rev-vdW-DF2 gives CHCCHCHC on Ir(100) a net Bader charge on the adsorbate of -0.64 e, a work function change on adsorption (one adsorbate per 1.19 nm²) of -0.72 eV and a highest harmonic wavenumber of the adsorbate of 3078 cm-1.
GGA-PBEsol predicts that the band of the P-P stretch of PH2 bonded to P (one mode per cell) at the reacting site after the step PH3(g) + H* → PH2* + H2(g) (at a surface P atom; with one H on each dimer) on H-terminated In₀.₅Ga₀.₅P(001)-(2×2) (A_cell = 1.3 nm²) (remark: not checked against measurements; the product may have lower forms; rough, from few k-points) has an infrared intensity (per cell, summed over both in-plane directions) of 2.3 km/mol.
HSE06 hybrid DFT predicts that a defect pair of a vacant O site and a W substitutional on Hf in ordered Hf₀.₅Zr₀.₅O₂ (#7) (polar orthorhombic phase, Hf and Zr in alternate (001) planes, charge 0, spin 1, on the O site with 2 Hf and 2 Zr at a mean 2.19 Å, about C1 symmetry, nucleus: Hf with 7 O at 2.05 to 2.25 Å, 3.49 Å from the atom with the most spin) (remark: hardly checked against measurements for such a metal; the isotropic part lacks core polarization) has an isotropic ¹⁷⁷Hf hyperfine coupling a of 7.27 MHz and an axial ¹⁷⁷Hf hyperfine coupling b (A∥ = a + 2b) of 0.40 MHz.
HSE06 hybrid DFT gives interstitial F in amorphous In-Zn oxide (In:Zn = 2:1) (at a site where it rests at charge -1 as a fluoride ion, with F bonded to Zn at 1.91 Å, Zn at 2.22 Å, In at 2.37 Å, Fermi level at the conduction band minimum, against ½F2) (remark: a learned potential made the glass; not checked against measurements; one site in one model; includes a lasting rearrangement of the glass) a formation energy (charge -1) of -2.95 eV.
transition-state theory on r2SCAN+rVV10 predicts that one Kr atom in Nb₂O₅ in the amorphous state (remark: not checked against measurements; a learned potential made the glass; uncertain by an order of magnitude or more; a real film may be far more permeable; in some cells one of the path's saddles is unconfirmed, so the barrier may be too low, or the gas only turns or shifts at the saddle) has a log10 of the permeability in mol/(m s Pa) (dilute gas, 25 °C, median over 5 cells) of -61.3, a log10 of the permeability in mol/(m s Pa) (dilute gas, 200 °C, median over 5 cells) of -44.0 and a log10 of the permeability in mol/(m s Pa) (dilute gas, 400 °C, median over 5 cells) of -35.2.
HSE06 hybrid DFT predicts that a defect pair of the Li interstitial and a Cd substitutional on Ga in GaN (gallium nitride) (charge +1, spin 1/2, about Cs symmetry, nucleus: N with 3 Ga at 1.94 to 1.95 Å and 1 Cd at 2.19 Å, with the most spin) has a net p spin on the atom (in its PAW sphere) of 0.332 electrons.
G0W0@ωB97X-D3(BJ)//ωB97X-D3(BJ) predicts that gaseous Mg(SiMe3)2 (name: bis(trimethylsilyl)magnesium) (remark: not checked against measurements) has a binding energy of occupied level 8 (counted from the highest, with levels of like energy grouped) of 22.5 eV.
transition-state theory with Eckart tunneling on ωB97M-V//ωB97X-D3(BJ) predicts that the gas-phase reaction CpRh(C4H6) + HCl → Rh(CH₂CHCHCH₂)Cl + C5H6 (remark: this method missed its lab check on rates; part of the path wasn't followed, so the barrier may be higher) has a log10 of the reaction probability per collision (100 °C, high-pressure limit) of -18.6, a log10 of the reaction probability per collision (200 °C, high-pressure limit) of -15.5, a log10 of the reaction probability per collision (300 °C, high-pressure limit) of -13.5 and a log10 of the reaction probability per collision (400 °C, high-pressure limit) of -12.0.
HSE06 on r2SCAN+rVV10 geometries gives antipolar o-ZrO₂ (Pbca) with Sn substituted at 6.25% of the cation sites (in-plane lattice fixed to the polar phase's (001) plane at -2% biaxial strain, most stable orientation of this phase, one Zr₃₀Sn₂O₆₄ special quasirandom structure) (remark: not checked against measurements) a highest filled level relative to the polar Pca21 film's (aligned at the anions) of -0.11 eV and a lowest empty level relative to the polar Pca21 film's (aligned at the anions) of -0.26 eV.
r2SCAN meta-GGA gives a defect pair of the H interstitial and a Ca substitutional on Al in AlN (aluminum nitride) (charge 0, Cs symmetry, atom: the defect's H, with 1 N as neighbours) a distance H···N (to the nearest acceptor that the N-H faces) of 2.11 Å, a distance N···N (to the nearest acceptor that the N-H faces) of 2.79 Å and an angle N-H···N (to the nearest acceptor that the N-H faces) of 122 degrees.
DD-PBE0 on HSE06 geometries gives an Ag substitutional in diamond (carbon) (charge -2, spin 1/2, about Cs symmetry, nucleus: C with 3 C at 1.47 to 1.49 Å and 1 Ag at 1.90 Å, 3.05 Å from the atom with the most spin, mean of 2 alike) an isotropic ¹³C hyperfine coupling a of 5.40 MHz, an axial ¹³C hyperfine coupling b (A∥ = a + 2b) of 8.89 MHz and a net spin on the atom (in its Voronoi cell) of 0.067 electrons.
HSE06 on r2SCAN geometries predicts that an O atom (bonded to 3 Ga; 3.53 Å from the defect) (the higher in coupling of 2 such) at interstitial H (charge -1; as a hydroxyl; nearest metals Ga at 2.4 Å, Ga at 2.6 Å, Ga at 2.7 Å, Zn at 3.0 Å and Ga at 3.2 Å) in amorphous Ga-Zn oxide (Ga:Zn = 5:1) (remark: such values missed their lab check; a learned potential made the glass; metals trap two of the electrons) has a quadrupole coupling C_Q of ¹⁷O of 6.76 MHz.
r2SCAN meta-GGA gives an O atom (bonded to 2 In and 2 Zn; 3.56 Å from the defect) at interstitial H (charge -1; as a hydroxyl; nearest metals Zn at 2.4 Å, Zn at 2.5 Å, In at 2.7 Å, In at 3.0 Å and Zn at 3.1 Å) in a-InGaZnO (In:Ga:Zn = 5:1:3) (remark: such values missed their lab check; a learned potential made the glass; it may ionize in a larger cell; metals trap two of the electrons, and in HSE06 such forms are almost never as stable as charge +1) a quadrupole coupling C_Q of ¹⁷O of 3.29 MHz and a field-gradient asymmetry η of 0.72.
ωB97M-V/C-PCM//B3LYP-D4 gives the aqueous cleavage of the Si-O bond of Si(OH)2-O in the ring Si(OH)2O(SiH2O)3 (a cluster model of SiO2) by F⁻ with NH4⁺ (associative reaction path, 1 M etchant as a preformed complex, 3 added explicit waters) (remark: this method missed its lab check) a Gibbs energy barrier at 25 °C (largest rise from the reactants or any minimum reached first) of 61.2 kJ/mol and a log10 of the Eyring rate per bond in s⁻¹ (25 °C, 1 mol/L of preassociated etchant) of 2.1.
r2SCAN+rVV10 gives the reaction Al* + 3 F* + 3 NH3(g) → Al vacancy + Al(NH2)3(g) + 3 HF(g) at a top Al atom (originally bonded to 6 F) on 6-fold site of α-AlF₃(011̄2) (A = 1.92 nm² per surface cell) (remark: this method missed its lab check on which materials etch) an overall reaction energy per atom removed of 8.82 eV.
HISS predicts that a Rh substitutional on Ga in GaP (gallium phosphide) (net spin moment: 2 μB for charge 0, 3 μB for charge -1, metastable defect configuration for charge 0) (remark: such values missed their lab check) has an emission width at 0 K (electron capture at charge 0) of 0.17 eV and an emission width at 0 K (hole capture at charge -1) of 0.16 eV.
HSE06 on r2SCAN+rVV10 geometries predicts that a substrate-free ZrO₂ film with a thickness of 2 cation layers, cut parallel to the (001) plane of the polar Pca21 crystal (polar axis [001], (1×2) surface cell of 53 Å², 1 O²⁻ per cell transferred from the P− to the P+ surface, signs refer to the as-cut polarization) (remark: not checked against measurements; the film left that phase as it relaxed, and what it became depends on the search) has an excess energy per surface area (mean of both faces, relative to the crystal) of 1.026 J/m², an energy relative to the bulk monoclinic (P21/c) phase of 917.7 meV per cation and a vacuum level at the polarization's positive face minus that at its negative face of 0.00 eV.
HSE06 ΔSCF on r2SCAN+rVV10 geometries predicts that an Al atom (bonded to 3 O, and to O of the surface) of intact adsorbed Al(OEt)3 on (101) surface of α-cristobalite SiO₂ with a single-silanol density of 4.9 nm⁻² (coverage 0.61 × 10¹⁴ cm⁻²) (remark: its lab check passed, but had no case like this; its calibration, in a metal, may not carry over) has a core-level Al 2p3/2 binding energy (from the vacuum level of the adsorbate-free surface, calibrated to one measured line) of 79.60 eV.
harmonic transition-state theory on r2SCAN+rVV10//rev-vdW-DF2 gives the reaction CH3Cl* → CH3* + Cl* on Al/Cu-terminated η2-CuAl(001) (axes b < c < a) (remark: the same calculation in rev-vdW-DF2 missed its lab check on barriers) a log10 of the forward rate constant in s⁻¹ (200 °C) of 8.4, a log10 of the forward rate constant in s⁻¹ (300 °C) of 9.1, a log10 of the forward rate constant in s⁻¹ (400 °C) of 9.7, a log10 of the backward rate constant in s⁻¹ (300 °C, per site at unit coverages) of -11.1 and a log10 of the reaction probability per collision from the gas (300 °C) of -1.8.
r2SCAN meta-GGA gives tetragonal P42/nmc Hf₀.₅Zr₀.₅O₂ with La and P substituting 9.38% and 9.38% of the cations, respectively (fully relaxed, single Hf₁₃Zr₁₃La₃P₃O₆₄ SQS) (remark: not checked against measurements; the tetragonal cell is distorted, and is tetragonal only on average) a mean optical permittivity of 4.61.
HSE06 on r2SCAN geometries gives V_In at the In core of the full 60° dislocation in InP (indium phosphide) (#216) (Burgers vector 1/2⟨110⟩, line along ⟨110⟩, glide plane (111), core structure: glide set, with a 5/7 ring and a single period, one defect per 16.7 Å of line) (remark: not checked against measurements; includes the potential of a charged line, which depends on the cell; a neighbour fills the vacancy at the core or in the bulk) a transition level above the bulk valence band (+1/-1, at the core) of 0.62 eV.
HSE06 ΔSCF on r2SCAN geometries gives the Ti interstitial in baddeleyite-type hafnium oxide (charge 0, atom: O with 1 Ti at 2.06 Å and 3 Hf at 2.09 to 2.16 Å, 2.1 Å from the defect) (remark: such values missed their lab check; the ground state's spin is unsure) a core-level O 1s binding-energy shift (relative to the same site in the perfect crystal) of 0.35 eV and a core-level O 1s binding-energy shift (relative to the mean over O's sites in the perfect crystal) of 0.09 eV.
ωB97X-D3(BJ) gives the reactant adduct in the vapor-phase ligand-exchange step ZrHF₃ + AlH₃ → ZrH₂F₂ + AlH₂F (spin-zero state) an entropy at 298 K and 1 bar relative to the separated reactants of -153.5 J/(mol K), a Zr-Al distance (additional bond between the two reactants) of 2.67 Å, a Zr-Al Mayer bond order (additional bond between the two reactants) of 0.51, a Zr-H distance (additional bond between the two reactants) of 2.16 Å, a Zr-H Mayer bond order (additional bond between the two reactants) of 0.29 and a H-Al distance (additional bond between the two reactants) of 1.66 Å.
RPBE//rev-vdW-DF2 gives the reaction MoH2Cp2(g) + 2 SiH4(g) → MoSi2(s) + CpH(g) + 5/2 C2H2(g) + 9/2 H2(g) (remark: this method missed its lab check, putting depositions too far uphill) an electronic reaction energy of 3.32 eV, a reaction free energy with each gas at 1 bar (200 °C) of -0.28 eV, a reaction free energy with each gas at 1 bar (300 °C) of -0.97 eV and a reaction free energy with each gas at 1 bar (400 °C) of -1.66 eV.
r2SCAN meta-GGA predicts that In substituting for Hf near the a-HfO₂/a-In₃GaZn₂O₈ interface (at a depth of 5.6 Å in amorphous HfO₂ from interface 2, 6-fold coordinated by O) (remark: one site in one model; a metastable level in HSE06; the same calculation in HSE06 missed its lab check) has a transition level above valence band of amorphous In3GaZn2O8 (0/-1) of 0.36 eV.
r2SCAN + Kubo-Greenwood on PBEsol geometries predicts that amorphous-phase Ru₂₄Ta₃₆N₄₀ (prepared by melt quenching, static atoms) (remark: this method missed its lab check on glasses; the true value may be far higher, owing to localization; not fully relaxed; a learned potential made the glass) has a residual resistivity of 371 μΩ cm.
optB86b-vdW on r2SCAN geometries predicts that Bi impurity in WC (tungsten carbide) (#187) (rich limits from the elemental reference phases or the onset of spontaneous vacancy formation, neglecting secondary compound phases) (remark: the same calculation in r2SCAN missed its lab check) has an equilibrium activation energy of diffusion by W vacancies, from its most stable site (W-rich) of 9.73 eV, an equilibrium activation energy of diffusion by C vacancies, from its most stable site (W-rich) of 8.63 eV, an equilibrium activation energy of diffusion by W vacancies, from its most stable site (C-rich) of 9.23 eV and an equilibrium activation energy of diffusion by C vacancies, from its most stable site (C-rich) of 10.10 eV.
r2SCAN+rVV10 predicts that a free-standing (001) film of 6 cation layers cut from monoclinic (P21/c) Hf0.5Zr0.5O2 (Hf and Zr in alternate planes, 2×1 cell, bare, doped with 2 Sm for Hf and 1 O vacancy per 53 Å² cell, dopants in the outermost cation layer at the face with the lower vacuum level before doping) (remark: not checked against measurements; the k-mesh can miss a band edge; 4f levels left out) has an ionisation energy (face with the higher vacuum level before doping) of 8.10 eV, an ionisation energy (face with the lower vacuum level before doping) of 6.18 eV, an electron affinity (face with the higher vacuum level before doping) of 4.00 eV, an electron affinity (face with the lower vacuum level before doping) of 2.08 eV and a calculated band gap (counting any surface states) of 4.10 eV.
HSE06 hybrid DFT gives V_O + 1H defect complex in a-InGaZnO₄ (270 K/ps quench) (remark: a learned potential made the glass; not checked against measurements; the RPA puts such levels lower in energy; some of its traps are shallow in r2SCAN, and may ionise in a larger cell; leaves out sites that trap nothing; at some sites another trap is over 1 eV lower) a standard deviation over sites of the transition level (+1/-1) of 0.35 eV and a standard deviation over sites of the transition level (+1/-1, after any downhill hop at each charge) of 0.30 eV.
rev-vdW-DF2 predicts that a parallel bilayer of GaSe-type AlSe midway between AbbA BccB and AbbA CaaC stacking (registry given bottom first, anions in caps) (remark: not checked against measurements; sensitive to the choice of valence shells) has an energy relative to AbbA BccB stacking of 13.37 meV per unit cell and an interlayer spacing between the facing atomic planes of 3.375 Å.
PBE0-D3(BJ) on r2SCAN+rVV10 geometries gives the reaction Al-N + HCl → Al-Cl + H-N of one molecule with one Al-N bond in amorphous Al3O3N (at one 1.97 Å bond picked as typical, with the attacked Al bonded to 3 O and 2 N, and the leaving N to 4 Al at angles of 88°, 98° and 124° to the bond) (remark: a learned potential made the glass) a calculated gap of the cell at Γ (before the molecule comes) of 5.61 eV.
HSE06 on r2SCAN geometries gives a Zn atom (neighbours O at 1.98, 2.00 and 2.00 Å; H at 1.65 Å; nearest metal In at 2.94 Å; 1.65 Å from the defect) at interstitial H (charge -1; as H on metal; nearest metals Zn at 1.7 Å, Ga at 2.0 Å, Zn at 2.0 Å, Ga at 3.1 Å and Zn at 3.2 Å) in amorphous In-Ga-Zn oxide (In:Ga:Zn = 2:1:2) (remark: such values missed their lab check; a learned potential made the glass; usually not the lowest form at this charge) a quadrupole coupling C_Q of ⁶⁷Zn of -15.6 MHz and a field-gradient asymmetry η of 0.64.